Simulation summary

We ran hybrid DFT (HSE06) on monoclinic Ag4AlGa3Se8 (space group C2) (using the Ag4AlGa3S8 cell parameters) and found that its average nearest-neighbour interatomic distance is 2.367 Å and its ⟨d⟩ from the Se site to its 4 NNs is 2.428 Å.
We ran DFT (LDA) on triclinic C15H10Se2 (space group P-1) and found that its hole effective mass mh* harmonically averaged over directions is 4.767 mₑ.
When monoclinic Ca3Cd4In2 (space group C2/m) is calculated with PET-OMAD-S (machine-learned potential), the bulk modulus K is 43 GPa.
When CdPb4Se5 (space group I4/mmm) (+2% biaxial strain in the (110) plane, other dimensions held) is calculated with DFT-PBEsol, the elastic strain energy is 8.993 meV per atom and the half-trace of the in-plane stress tensor (compression negative) is 2.441 GPa.
We ran HSE06+D3(BJ) on triclinic C9H5F3MoO3 (space group P1) (at 8 GPa) and found that its calculated lowest direct bandgap is 4.260 eV.
We ran WC on rhombohedral Li4Zn3 (space group R-3m) (C2/m before relaxation) and found that its electronic density of states near the Fermi level (within about 0.2 eV) is 0.321 states/eV per atom and its E − E(I4/mmm) is -63.27 meV per atom.
We ran DFT-PBEsol on monoclinic Pd2NiSi4 (space group C2/m) (+0.8% strain applied along the [100] axis) (remark: doubtful: it relaxed to a cell whose proportions differ from the given one's by over 8%) and found that its mean atomic volume is 15 Å³ per atom.
When tetragonal MgCdSc3Ag (space group I4/mmm) is calculated with hybrid DFT (HSE06), the electronic density of states near the Fermi level (within about 0.4 eV) is 0.588 states/eV per atom.
We ran SCAN+rVV10 on monoclinic CoRuSb2 (space group P2_1/m) and found that its electronic density of states near the Fermi level (within about 0.2 eV) is 0.370 states/eV per atom.
We ran PBEsol+DMFT on tetragonal Ni4Au5 (space group I4/mmm) and found that its largest screened d-shell local moment in the paramagnetic phase is 0.417 μ_B, its highest instantaneous on-site magnetic moment of the d electrons is 1.014 μ_B and its quasi-particle mass in units of the bare band mass is 2.754.
When hexagonal Ru2B3 (space group P6_3/mmc) is calculated with DFT (LDA), the electronic density of states near the Fermi level (within about 0.2 eV) is 0.209 states/eV per atom.
When cubic Mo6SnPb (space group Pm-3) is calculated with DFT (r2SCAN), the electronic density of states near the Fermi level (within about 0.2 eV) is 0.553 states/eV per atom.
We ran r²SCAN+D3(BJ) on VTiSe3Te (space group Pm) and found that its net spin moment is 0.2 μ_B/atom.
When tetragonal Pt3Ni4Cu (space group I4/mmm) (at 5 GPa) is calculated with DFT-PBEsol, the mean atomic volume is 12 Å³ per atom.
When hexagonal Mn5Pt (space group P-62m) is calculated with SevenNet-l3i5 (machine-learned potential) (remark: without LO-TO splitting), the maximum zone-center phonon frequency (no LO-TO splitting) is 269 cm-1.
We ran DFT (r2SCAN) on trigonal CoNiCuAl2 (space group P3m1) (at 12 GPa) and found that its electronic density of states near the Fermi level (within about 0.2 eV) is 0.503 states/eV per atom.